Calculations on a surface Co atom (bonded to H and 9 Co, and to B of the adsorbate; 0.1 Å above the adsorbate-free surface's top heavy atom; one of 2 alike) beside the adsorbed product of the step BH3 → BH2* + H* on Co(0001) (clean surface) (surface concentration Γ = 1.19 nm⁻²) with r2SCAN ΔSCF on r2SCAN+rVV10 geometries (remark: its lab check passed, but had no case like this; the product may have lower forms; about the mean of a spin-split line) yield a core-level Co 2p3/2 binding-energy shift (relative to the substrate's own line) of -0.05 eV, an initial-state part of the Co 2p3/2 shift (relative to the substrate's own line) of -0.09 eV and a final-state (screening) part of the Co 2p3/2 shift (relative to the substrate's own line) of 0.04 eV.
With DFT (PBEsol), we obtain for Re diffusion in bulk Mo (remark: the same calculation in r2SCAN missed its lab check) a migration barrier of the pair of substitutional Re and a vacancy on Mo sites of 1.49 eV.
Calculations on Sb-substituted R3m InGaZnO$_{4}$ (Zn-site fraction 4%, dopant density 4.9×10²⁰ cm⁻³) (Ga and Zn ordered into separate layers, periodic C$_{1h}$ impurity centers in the neutral charge state, lattice vectors from r2SCAN before doping, SOC off) with LAK on r2SCAN geometries (remark: not checked against measurements) yield a band velocity relative to the undoped band's (corrected for the array's band folding, at the Fermi surface) of 0.89, a spectral weight kept by the unfolded band (at the Fermi surface) of 90 %, a share of the band on Sb (at the Fermi surface) of 2.1 % and a share of the band on the replaced atom before doping (at the Fermi surface) of 0.4 %.
With rev-vdW-DF2, we obtain for an ordered monolayer of the amine C4H11N (R-NH2 → RNH2*, R = butyl) on bare tetragonal SrTiO3(001), SrO-ended (surface density 3.3 molecules per nm², 1 in each cell) (remark: not checked against measurements) a reaction energy per molecule (from the uncoated surface and the gas, negative if favourable) of -1.02 eV and a reaction energy per area (from the uncoated surface and the gas, negative if favourable) of -3.4 eV/nm².
With PBEsol ΔSCF on r2SCAN+rVV10 geometries, we obtain for a Zr atom (in C9H17N2Zr; bonded to 2 N and 5 C, and to 2 O of the surface) of the adsorbed product of the step O-H* + ZrCp(NMe2)3 → O-Zr(C5H5)(NMe2)2* + HNMe2 on hydroxylated (0001) slab of wurtzite ZnO (bridging OH: 5.6 nm⁻²) (surface concentration Γ = 0.92 nm⁻²) (remark: not checked against measurements; the slab has an unscreened polarization field; the product may have lower forms; less sure for a transition metal in a compound) a core-level Zr 3d5/2 binding-energy shift (relative to Zr bonded to 3 N and 5 C in gaseous ZrCp(NMe2)3) of -1.57 eV.
With r2SCAN+rVV10 on rev-vdW-DF2 geometries, we obtain for an ordered monolayer of the phosphonic acid C10H6F17O3P (R-PO(OH)2 → RPO3H* + H*, R = 1H,1H,2H,2H-perfluorodecyl, H* on a surface anion) on pristine (010) surface of β-Ga$_{2}$O$_{3}$ (surface density 1.46 molecules per nm², 1 in each cell) (remark: this kind of calculation missed its lab check; such changes were mostly too negative; protons moved, so the layer isn't quite the equation's product) a change in work function on coating (the step in the vacuum level, with no band bending) of -0.29 eV.
With r2SCAN+rVV10, we obtain for a free-standing (001) film of 6 cation layers cut from polar orthorhombic (Pca21) ZrO2 (polar axis c, with 2 NH3 taken up on each face per 27 Å² cell, faces named by its polarization as cut) (remark: not checked against measurements; the film left that phase as it relaxed, and what it became depends on the search) an excess stress per face perpendicular to the cell's 5.06 Å edge (positive if tensile) of -3.44 N/m and a magnitude of the shear excess stress per face along the cell's 5.06 Å edge of 0.01 N/m.
Calculations on Ga–N bond cleavage in Ga(OH)$_{2}$(H$_{2}$O)-NHGa(OH)$_{2}$(H$_{2}$O) (a cluster model of GaN) by HF together with H$_{3}$O⁺ in aqueous solution (with 3 extra waters treated explicitly, 1 mol L⁻¹ preassembled etchant, metal first coordinates the incoming group) with ωB97M-V/C-PCM//B3LYP-D4 (remark: this method missed its lab check; rough, as its top isn't a saddle; the metal has fewer neighbors than in many solids, so may react far more easily than its film; the metal may hold too few waters; ωB97M-V's barriers on metals are below measured ones; forms with a further bridge, which can be much lower, were left out) yield a Gibbs energy barrier at 25 °C (largest rise from the reactants or any minimum reached first) of 63.9 kJ/mol and a log10 of the Eyring rate per bond in s⁻¹ (25 °C, 1 mol/L of preassociated etchant) of 1.6.
With HSE06 hybrid DFT, we obtain for substitutional Ga (Ga$_{\mathrm{C}}$) in diamond (carbon) (charge +1, spin 1, about C3v symmetry, nucleus: Ga with 4 C at 1.76 to 1.82 Å, part of the defect, 1.82 Å from the atom with the most spin) (remark: probably depends on the cell's size; the isotropic part lacks core polarization) a principal ⁶⁹Ga hyperfine value (smallest in size) of -115 MHz, a principal ⁶⁹Ga hyperfine value (middle in size) of -115 MHz and a principal ⁶⁹Ga hyperfine value (largest in size) of -223 MHz.
Calculations on a vacant C site adjacent to Sc replacing Si (Va$_{\mathrm{C}}$–Sc$_{\mathrm{Si}}$) in 4H-silicon carbide (at the h site of C and the k site of Si, spin moment 0 μB in charge state +1 and 1 μB in charge state 0) with HISS (remark: such values missed their lab check) yield a relaxation energy (charge +1, from the geometry of charge 0) of 0.56 eV, a Huang Rhys factor (charge +1, from the geometry of charge 0) of 12, an effective phonon energy (charge +1, along the +1/0 configuration coordinate) of 43 meV, a relaxation energy (charge 0, from the geometry of charge +1) of 0.52 eV, a Huang Rhys factor (charge 0, from the geometry of charge +1) of 11 and an effective phonon energy (charge 0, along the +1/0 configuration coordinate) of 43 meV.
Calculations on a H interstitial defect adjacent to Mg replacing Hf (H$_{\mathrm{i}}$–Mg$_{\mathrm{Hf}}$) in ordered Hf$_{0.5}$Zr$_{0.5}$O$_{2}$ (Pc, no. 7) (spin-polarized, total moment 1 μB at charge state -2 and 0 μB at charge state -3) with HSE06 + one-dimensional multiphonon theory (remark: one charge is never the lowest (negative U); the pair isn't bound at some charges; one vibration describes it poorly; from an extrapolated curve; such values missed their lab check badly, and real capture can be far faster) yield a direct multiphonon capture cross-section at 300 K (electron capture at charge -2) of 8.1e-22 cm², a direct multiphonon capture cross-section at 450 K (electron capture at charge -2) of 4.9e-20 cm², a direct multiphonon capture coefficient at 300 K (electron capture at charge -2) of 7.1e-15 cm³/s and an activation energy of the capture cross-section near 300 K (electron capture at charge -2) of 0.30 eV.
With r2SCAN meta-GGA, we obtain for cubic BeSe (beryllium selenide) (F$\bar{4}$3m, no. 216) (under uniaxial tension along [111], all other stress components relaxed) a strain energy (at 13.8% tensile strain) of 122.2 meV/atom and a strain energy (at 15% tensile strain) of 138.3 meV/atom.